{"formula": "PaNi5", "sg": "F-43m", "xc": "r²SCAN", "magnetization M [μ_B/atom]": 0.15}
{"formula": "Cu2MoSe4", "sg": "I-42m", "xc": "r²SCAN", "magnetization M [μ_B/atom]": 0.00}